DFT results

| crystal | symmetry | system | theory | cubic forces at classical thermal displacements percent of harmonic | four phonon percent of heat carrying phonons scattering | tunnelling percent of conductivity |
|---|---|---|---|---|---|---|
| Ca3ZnGe5O14 | P321 | at 300 K | DFT-r2SCAN | 15 | 14 | 47 |
| K2BaTa2O7 | I4/mmm | calculated at 600 K | DFT-r2SCAN | 21 | 18 | 18 |
| lithium indium diphosphate | P21 | calculated at 600 K | DFT-r2SCAN | 19 | 37 | 35 |
| potassium tetrachloroplatinate | P4/mmm | calculated at 300 K | r²SCAN+rVV10 | 24 | 13 | 12 |